Calculated properties

Within r²SCAN+rVV10, H(ads) on bare InAs(110), atomic adsorption (0.64/nm² coverage) is found to have a shortest bond from adsorbate H to surface As of 1.51 Å.